r2SCAN+rVV10 gives C11H6ClO3P (P-1, #2) (pressure: 1.5 GPa) a calculated bandgap energy of 2.5 eV. r2SCAN+rVV10 predicts that TiRuAl3 (P3m1, #156) has a N(E) within ~0.2 eV of E_F of 0.413 states/eV per atom. PBEsol gives NbO2 (niobium dioxide) (P2_1/c, #14) a N(E) within ~0.4 eV of E_F of 0.168 states/eV per atom. HSE06 gives Cd2SnCuS4 (Imm2, #44) (remark: doubtful: it includes the strain energy of another functional's geometry) a heat of formation of -0.2 eV per atom. PET-OMat-S (machine-learned potential) gives Pb3SnHgS5 (R3m) (remark: without LO-TO splitting) an ω_max(Γ) of 229 cm⁻¹. WC predicts that CuMn2O4 (copper manganite) (Fd-3m, #227) (parallel spins) has a magnetic moment per atom of 0.7 μB per atom. PET-OMAD-S (machine-learned potential) gives Mn2B (dimanganese boride) (I4/mcm, #140) (+3% strain applied along the [100] axis) an energy relative to the unstrained structure of 9.061 meV atom⁻¹ and a uniaxial stress (tension positive) of 11.30 GPa. r2SCAN+D3(BJ) gives PdNb2S6 (C2/m) (at 2 GPa) a N(E) within ~0.2 eV of E_F of 0.144 states/eV per atom. r2SCAN predicts that RbCuC2 (P4_2/mmc, #131) has a heat of formation of 0.2 eV per atom. PBEsol gives YWO4 (Cmmm, #65) ((010)-plane biaxial strain: -1.5%) a N(E) within ~0.2 eV of E_F of 0.486 states/eV per atom and a mean in-plane stress σ_∥ (positive = tensile) of -8.056 GPa. r2SCAN predicts that Sn3PtS7Te (R3m) (+3% uniaxial strain along [0001], other dimensions held) (remark: doubtful: two programs disagree under PBEsol) has an electron effective mass m* of 0.55 m_e. SOGGA predicts that Rb3CrTe4 (I-43m, #217) has a magnetic moment per atom of 0.1 μB per atom. HSE06 gives Cu2HgGeSe3Te (Cm, #8) (+3.6% axial strain along [010] at fixed cross-section) (remark: doubtful) a calculated smallest valence-to-conduction band gap at the same k-point of 0.285 eV. vdW-DF2 predicts that In5AlP5Sb (P3m1, #156) (-1% strain applied along the [1-100] axis) has an energy relative to the unstrained structure of 0.634 meV atom⁻¹ and a uniaxial stress (tension positive) of -0.679 GPa. PBEsol gives Sn5C4O (Immm, #71) ((001)-plane biaxial strain: -3%) a calculated bandgap energy of 0.0 eV. revTPSS gives WCrO6 (P4/nmm) (at 5 GPa) a N(E) within ~0.4 eV of E_F of 0.126 states/eV per atom. r2SCAN+SOC predicts that Sc5Ge3 (P6_3/mcm, #193) ((0001)-plane biaxial strain: +3%) has an energy relative to the unstrained structure of 25.87 meV atom⁻¹ and a mean in-plane stress σ_∥ (positive = tensile) of 6.466 GPa. LDA predicts that Mg4Pd3In (P4/mmm, #123) (remark: doubtful: it includes the strain energy of another functional's geometry) has a heat of formation of -0.6 eV per atom. PBEsol gives MgCd3O4 (Pmmm, #47) ((001)-plane biaxial strain: +3%) a N(E) within ~0.2 eV of E_F of 0.074 states/eV per atom and a mean in-plane stress σ_∥ (positive = tensile) of 6.326 GPa. PBEsol predicts that Cr4N3 (I4/mmm) (remark: doubtful) has a N(E) within ~0.2 eV of E_F of 0.946 states/eV per atom, a spin polarisation near the Fermi level of 17.12 % and a largest local spin magnetic moment μ_spin of 1.794 Bohr magnetons. SevenNet-0 (machine-learned potential) predicts that PdCuAuIn (Pmmm, #47) (pressure: 1.5 GPa) has a volume per atom of 16 Å3/atom. PBEsol gives K8NaLi3P4 (Imm2, #44) an electron effective mass m* of 0.17 m_e. r2SCAN gives NbSiC2 (P3m1, #156) a N(E) within ~0.4 eV of E_F of 0.315 states/eV per atom. SevenNet-0 (machine-learned potential) predicts that Sn6Te5Se (C2/m, #12) has a bulk elastic modulus of 39 GPa. HSE06 predicts that Sr2AgPd3Al4 (P-4m2, #115) has a calculated bandgap energy of 0.0 eV. GW (G0W0 from HSE06) predicts that RbLiCuAs (P21/m) (+3% biaxial strain in the (001) plane) has a calculated smallest valence-to-conduction band gap at the same k-point of 1.735 eV. r2SCAN gives La4Pd3Rh (P-1, #2) a unit-cell edge length a of 7.458 angstrom, a b-axis lattice constant of 7.473 angstrom, a c-axis length of 7.955 angstrom, a volumetric mass density of 8.075 g/cm^3, a ⟨d_NN⟩ of 2.968 angstrom and a shortest La nearest-neighbour distance of 2.934 angstrom. HSE06 predicts that Hf2Nb2WC5 (R3m, #160) ((0001)-plane biaxial strain: +0.8%) has a volume per atom of 11 Å3/atom. LDA predicts that Mn2C (I4/mcm, #140) (in the Mn2B lattice) has a magnetic moment per atom of 0.3 μB per atom. PBEsol predicts that MgNiSn2O6 (R3) (spins alternating (10-11) planes) has a largest local spin magnetic moment μ_spin of 1.564 Bohr magnetons and a relative energy E_rel (FM-initialized state taken as zero) of -1.57 meV per Ni atom. HSE06 gives TaCr5 (Cmmm) (remark: doubtful: it includes the strain energy of another functional's geometry) a heat of formation of 0.9 eV per atom. PBEsol gives CrPd5Cu2 (I4/mmm, #139) (remark: not the ground state) a speed of sound (shear waves, polycrystal) of 2.518 km s⁻¹ and a Debye temperature from elastic constants of 352.7 K.